## single interstitial Sb atom in a-SiBCN:H with 8% H, +3 charge state, Fermi level at the middle of the gap, averaged over supercells using the most stable site in each
HSE06 on r2SCAN geometries results
remark: not checked against measurements; the glass is a bond-switching model; the guest binds to a flaw of the glass in some cells; the glass settled further in some cells
solution energy relative to an isolated Sb atom: 0.46 eV

## amorphous InGaZnO$_4$ with 6.9 OH/nm², band of the antisymmetric C-H stretch of CH3 bonded to Ga (4 modes per cell) at the reacting site before the step O-GaMe2* + H2O → O-GaMe(OH)* + CH4 (earlier: GaMe3 binds at O-H and loses Me as CH4), lateral cell size 1.2 nm²
r2SCAN+rVV10 results
remark: one small patch, and a learned potential made the glass
average length of the stretching bonds: 1.093 angstrom
Cartesian interatomic force constant along the bond: 30.2 eV/Å²

## amorphous In-Ga-Zn oxide (In:Ga:Zn = 2:2:1), hydroxyl's H at interstitial H (charge -1; with two electrons trapped on metals)
DFT (r2SCAN) results
remark: such values missed their lab check, which had only other elements; a learned potential made the glass; some sites may ionize in a larger cell; some sites aren't minima in HSE06; some sites include a lasting rearrangement of the glass; most sites are probably less stable than at charge +1
²H quadrupole coupling e²qQ/h (C_Q), average magnitude over 33 sites: 0.238 MHz
magnitude of the ²H NQCC C_Q, lowest of 33 sites: 0.116 MHz
max. absolute ²H QCC (C_Q, 33 sites): 0.310 MHz
1σ dispersion in the magnitude of C_Q (e²qQ/h) for ²H over 33 sites: 0.043 MHz
⟨abs(C_Q)⟩ of ²H over 5 sites whose O is bonded to 2 In: 0.253 MHz

## gaseous CoCp(C2Me2)(CO), name: (2-butyne)(carbonyl)(cyclopentadienyl)cobalt
ωB97M-V without VV10//ωB97X-D3(BJ) results
dipole moment: 1.43 D

## MgO in Fm-3m, rhodium-on-magnesium substitution, most stable geometry for each charge state
DD-r2SCAN results
remark: the supercell may bias an open shell's anisotropy; not checked against measurements
minimum dE_f/dε over defect orientations for biaxial tensile strain in the (001) plane, charge state 0: -106 meV/%
largest (most positive or least negative) strain derivative of the formation energy among defect orientations, (001) biaxial tension, q = 0: 23 meV/%
strain derivative of the defect formation energy for uniaxial stress along [110] (tensile strain positive), charge state 0, minimum over defect orientations: -50 meV/%
rate of change of the formation energy with uniaxial-stress tensile strain along [110], q = 0, highest value over orientations: 11 meV/%

## adsorbate-free Ta(110), surface Ta atom (bonded to H and 10 Ta, and to C of the adsorbate; 0.1 Å above the adsorbate-free surface's top heavy atom; one of 2 alike) beside reacted C2H4 (split into C2H2 (on Ta) and 2 × H (on Ta)), surface concentration Γ = 0.81 nm⁻²
PBEsol ΔSCF on r2SCAN+rVV10 geometries results
remark: other products may be lower
Ta 4f7/2 binding energy (referenced to the Fermi level, calibrated to one measured line): 22.13 eV
ΔBE(Ta 4f7/2) vs. the substrate peak: 0.57 eV

## elementary step RhF$_6$* → RhF$_5$* + F* on O-covered Rh(111) with 9.9 preadsorbed O atoms per nm², simulation cell of 1.01 nm² in the surface plane
r2SCAN+rVV10//rev-vdW-DF2 results
remark: the same calculation in rev-vdW-DF2 missed its lab check on clean surfaces' barriers; the barrier may be too high, as the path starts above the reactants' lowest state; the energy of spin polarization is rev-vdW-DF2's; the layer rearranges into a higher form than its reference, and a lower one may exist; the search may have missed a lower arrangement of the layer; any barrier to entering the layer is left out; no saddle was found on the path; the slab's lower magnetic state isn't used
maximum energy along the proposed reaction path, relative to the gas-phase reactant: -1.87 eV

## P-3m1 hexagonal La$_2$O$_3$ (01-11) film, free-standing, 6 cation layers, indexed with a = 3.9 Å, b = 3.9 Å, c = 6.1 Å, (2×1) slab, each surface with 8 adsorbed H$_2$O per 55 Å²
PBEsol on r2SCAN+rVV10 geometries results
remark: not checked against measurements
energy referenced to the hexagonal bulk (P-3m1) and free H$_2$O at 0 K: -400.3 meV per cation

## a 3-layer stack of α-In2Se3 (fourfold side down) in AbBcA CaAbC BcCaB stacking, sites lettered from the bottom, anions in capitals
rev-vdW-DF2 results
remark: not checked against measurements; rough, as the gap is nearly or fully closed; sensitive to the choice of valence shells
interlayer spacing between layers 1 and 2 from the bottom (nearest atomic planes): 3.037 angstrom
interlayer spacing between layers 2 and 3 from the bottom (nearest atomic planes): 3.036 angstrom

## aqueous cleavage of the Si-O bond of Si(OH)-O at a corner of the cube Si8O12, whose other corners bear H (a cluster model of SiO2) by HF with H3O⁺, 3 additional explicit water molecules, 1 M preassociated etchant, associative pathway
LC-ωPBE-D3(BJ)/SMD//B3LYP-D4 results
remark: this method missed its lab check
ΔG‡ at 25 °C (maximum rise in G from the reactants or any prior minimum): 77.5 kJ/mol
log10(k$_{Eyring}$/s⁻¹) per bond at 25 °C with 1 mol/L pre-associated etchant: -0.8

## amorphous In-Ga oxide (In:Ga = 1:2), O atom (bonded to 3 Ga; 1.70 Å from the defect) at interstitial H (charge +1; as a hydroxyl; nearest metals Ga at 2.3 Å, Ga at 2.7 Å, In at 2.7 Å, Ga at 2.8 Å and Ga at 2.9 Å)
LAK on r2SCAN geometries results
remark: such values missed their lab check; a learned potential made the glass; includes a lasting rearrangement of the glass; the sign means little, as η is near 1
¹⁷O quadrupolar coupling constant C_Q: 3.89 MHz

## gaseous CrO2Cl(NH2), name: amidochlorodioxochromium
binary-encounter-Bethe (BEB) theory on G0W0 levels//ωB97X-D3(BJ) results
remark: not checked against measurements
100 eV total electron ionisation (EI) cross-section: 12.2 Å²
200 eV total electron ionisation (EI) cross-section: 10.3 Å²
500 eV total electron ionisation (EI) cross-section: 6.36 Å²
1000 eV total electron ionisation (EI) cross-section: 3.94 Å²

## Si(111) with one F bonded to every outermost Si atom, etch step (*Si)3Si• + PF5(g) → (*Si)3SiF + PF4(g) (the dangling bond taking F from PF5), lateral cell area of 1.15 nm²
transition-state theory on HSE06-D3(BJ)//r2SCAN+rVV10 with a CCSD(T) cluster correction results
remark: this method missed its lab check on barriers; semilocal DFT tends to lower or remove radicals' barriers
log10 of the rate constant (s⁻¹) from the adsorbed state at 25 °C: -9.2
log10 of the rate constant (s⁻¹) from the adsorbed state at 250 °C: -0.1

## antipolar o-Hf$_{0.5}$Zr$_{0.5}$O$_2$ (100) film (Pbca, freestanding, 6 cation layers thick), top and bottom each with 1 extra O as peroxide per 27 Å² cell, alternating atomic layers of Hf and Zr, (hkl) in the 10.0 × 5.2 × 5.1 Å setting
r2SCAN+rVV10 results
remark: not checked against measurements; the k-mesh can miss a band edge
average bulk-based EA of the two surfaces: 3.35 eV

## amorphous gallium zinc oxide with an atomic Ga:Zn ratio of 2:1, Ga atom (with a share of the trapped electrons; neighbours O at 1.83, 1.86 and 1.91 Å; nearest metal Zn at 2.49 Å; 1.57 Å from the defect) at an O vacancy (charge 0; the missing O was bonded to 2 Ga and 1 Zn; nearest metals Ga at 1.5 Å, Ga at 1.6 Å, Zn at 1.6 Å, Zn at 3.7 Å and Ga at 3.8 Å)
HSE06 ΔSCF on r2SCAN geometries results
remark: not checked against measurements; a learned potential made the glass
ΔE$_B$(Ga 2p) with respect to the pristine-film Ga average: -0.24 eV

## β-Si$_3$N$_4$, technetium-on-silicon substitution, charge +2, spin 1/2, about Cs symmetry, nucleus: Si with 4 N at 1.71 to 1.78 Å, 3.05 Å from the atom with the most spin
r2SCAN on HSE06 geometries results
remark: the isotropic part lacks core polarization
isotropic HFCC of ²⁹Si: -31.1 MHz
anisotropic HF interaction constant b for ²⁹Si (defined by A∥ = a + 2b): -2.66 MHz

## In on Ta's site in amorphous Ta50C25N25, mean over sites
DFT (r2SCAN) results
remark: a learned potential made the glass
In Bader charge: 0.67 e
volume of the Bader basin of In: 16.0 Å^3
atomic magnetic moment of In: 0 μ_B
nearest-neighbor distance of In: 2.24 angstrom

## silicon–carbon bond rupture by F⁻ together with NH$_4$⁺ in water for the Si(OSiH$_3$)(OH)$_2$–CH$_3$ cluster representing a low-k organosilicate, 3 additional explicit water molecules, 1 M preassociated etchant, associative pathway
ωB97M-V/SMD//B3LYP-D4 results
remark: this method missed its lab check
gas-phase electronic component of the free-energy barrier at 25 °C: 71.9 kJ/mol
continuum solvation contribution to ΔG‡ at 25 °C: 33.8 kJ/mol
ΔZPVE term in ΔG‡ (25 °C): 2.2 kJ/mol
thermal enthalpy term ΔH‡_therm of the Gibbs energy of activation at 25 °C: -2.1 kJ/mol
−TΔ‡S (25 °C): 58.6 kJ/mol

## C in-diffusion at the Si-terminated (011) surface of MnP-type RhSi, lattice parameters ordered b < a < c, 1.3 atoms nm⁻² C, C moving from its lowest-energy site at 0–2.15 Å depth to its lowest-energy site at 2.15–4.3 Å depth
BEEF-vdW on rescaled rev-vdW-DF2 geometries results
remark: not checked against measurements
overall barrier height excluding zero-point energy: 1.25 eV

## bare W(110), band of the antisymmetric C-H stretch of CH3 bonded to N (mixed with the C-H stretch of CH3 bonded to Si and W; 2 modes per cell) at the reacting site after the step SiMe3(NMe2) → SiMe3* + NMe2*, 1.1 nm² cell
r2SCAN+rVV10 results
remark: such values missed their lab check in r2SCAN+rVV10; the product may have lower forms
intensity-weighted average harmonic wavenumber: 3025 cm^-1
anharmonic wavenumber ν̃_anh (Morse approximation): 2870 cm^-1
vibrational wavenumber in the harmonic approximation with hydrogen exchanged for deuterium: 2242 cm^-1

## amorphous oxide with a metal composition of In:Ga:Zn = 1:2:1, O atom (bonded to 1 In and 2 Ga; 2.88 Å from the defect) at an O vacancy holding one H (charge +1; as H on metal; the missing O was bonded to 1 In and 2 Ga; nearest metals Ga at 1.8 Å, In at 2.3 Å, Zn at 2.8 Å, Zn at 2.8 Å and Zn at 3.1 Å)
LAK on r2SCAN geometries results
remark: such values missed their lab check; a learned potential made the glass
¹⁷O quadrupolar coupling constant C_Q: 5.66 MHz

## Sb substituting for Ta in amorphous TaC, average over sites
DFT (r2SCAN) results
remark: not checked against measurements; a learned potential made the glass; sites were chosen for an easy hop of the host's atom
binding energy of the solute–V_Ta pair at neighbouring sites (positive = bound): 0.69 eV

## hydrogen-terminated germanium (110) with one Ge-H bond per top-layer atom, etch step (*Ge)(*GeH)GeI2 + HI(g) → (*Ge)GeI3 + *GeH2 (HI breaking the Ge-Ge chain bond; once the site has reacted with 1 HI), periodic slab with a lateral area of 1.36 nm²
HSE06-D3(BJ)//r2SCAN+rVV10 results
remark: r2SCAN+rVV10 missed its lab check on barriers; a higher saddle may lie on the way; a lower path may exist; other bonds change too; the saddle covers only a later part of the step; the saddle covers only part of the step
E$_a$,rev: 2.37 eV

## zinc-blende GaAs in F-43m, O on As's site next to interstitial H, charge +1, spin 1/2, about Cs symmetry, nucleus: As with 4 Ga at 2.45 to 2.46 Å, 2.45 Å from the atom with the most spin
r2SCAN on HSE06 geometries results
remark: this charge is never the stable one; the isotropic part lacks core polarization; in a test radical the isotropic part was over 25% off the all-electron value
⁷⁵As isotropic hyperfine coupling constant a$_{iso}$: 55.5 MHz
axial hyperfine interaction parameter b for ⁷⁵As (where A∥ = a + 2b): 14.3 MHz

## reaction Al(CH3)2(Cp)* → Al(CH3)2* + (Cp)* on Al/Cu-terminated θ-CuAl2(101)
optB88-vdW//rev-vdW-DF2 results
remark: this method puts whole depositions too far uphill
reaction energy with each species adsorbed separately: -0.02 eV

## amorphous oxide with a metal composition of In:Ga:Zn = 1:3:6, Zn atom (bonded to 3 O and 1 H; to 4 O without the defect; 1.74 Å from the defect) at an O vacancy holding one H (charge +1; as H on metal; the missing O was bonded to 1 Ga and 3 Zn; nearest metals Zn at 1.7 Å, Zn at 2.1 Å, Ga at 2.7 Å, Zn at 2.7 Å and Ga at 3.5 Å)
HSE06 on r2SCAN geometries results
remark: such values missed their lab check; a learned potential made the glass
⁶⁷Zn C_Q: -16.3 MHz

## Ruddlesden-Popper Sr$_5$Ti$_4$O$_{13}$ supercell (2 f.u.) in which Ba replaces 2 of the Sr atoms, lowest-energy arrangement identified, zero stress, space group Cm (No. 8)
r2SCAN+rVV10 results
remark: not checked against measurements
largest deviation of O from its ideal lattice site: 0.11 angstrom

## amorphous oxide with a metal composition of In:Ga:Zn = 1:4:1, O atom (bonded to 1 In, 1 Ga and 1 Zn; 3.03 Å from the defect) at an O vacancy (charge +2; the missing O was bonded to 3 Ga; nearest metals Ga at 1.7 Å, Ga at 2.3 Å, Ga at 2.3 Å, Ga at 3.4 Å and Ga at 3.6 Å)
DFT (r2SCAN) results
remark: such values missed their lab check; a learned potential made the glass
¹⁷O quadrupolar coupling constant C_Q: 4.92 MHz
quadrupolar asymmetry: 0.56

## clean m-ZrO$_2$(-111), S atom (in CH3S; bonded to C, and to 2 Zr of the surface; accepting an H bond from O) of reacted MeSH (split into CH3S (on Zr) and H (on O)), surface concentration Γ = 0.75 nm⁻²
HSE06 ΔSCF on r2SCAN+rVV10 geometries results
remark: not checked against measurements; other products may be lower
core-level S 2p3/2 binding-energy shift (relative to S bonded to H and C in gaseous MeSH): -2.78 eV

## (-111)-oriented monoclinic HfO$_2$ with a hydroxylated surface holding 2.3 terminal OH, 2.3 bridged OH and 2.3 H$_2$O per square nanometre, surface O atom (bonded to H and Hf, and to Al of the adsorbate; level with the adsorbate-free surface's top heavy atom) beside the adsorbed product of the step O-H* + AlMe3 → O-AlMe2* + CH4, surface concentration Γ = 0.76 nm⁻²
HSE06 ΔSCF on r2SCAN+rVV10 geometries results
remark: its lab check passed, but had no case like this; the product may have lower forms
binding energy E$_b$ of the oxygen 1s level with respect to the vacuum level of the surface without adsorbates (calibrated to one measured line): 536.68 eV
ΔBE(O 1s) vs. the substrate peak: 1.96 eV

## the reaction HCO* → CO* + H* on Al-terminated D023-ZrAl3(110)
RPBE//rev-vdW-DF2 results
remark: not checked against measurements
reaction energy with each species adsorbed separately: 0.01 eV

## Al(C$_2$H$_5$)Cl$_2$(ads) → Al(C$_2$H$_5$)Cl(ads) + Cl(ads) on Al/Cu-terminated η2-CuAl(001) in the b < c < a axis setting
RPBE//rev-vdW-DF2 results
barrier height from the adsorbed reactant to the transition state: 0.51 eV
transition-state energy referenced to the vapor-phase reactant: -0.72 eV